formula, space group, theory, result
TiNiY2O6, P2_1/c, r2SCAN+U shifted to the HSE06 gap, refractive index at long wavelengths 2.13; electronic permittivity 4.53; refractive index at 589 nm 2.18; birefringence at long wavelengths 0.046; birefringence at 589 nm 0.051; Abbe number 29
NbHfTe4, P-3m1, r2SCAN+rVV10, site moments (Nb) 0.43 μB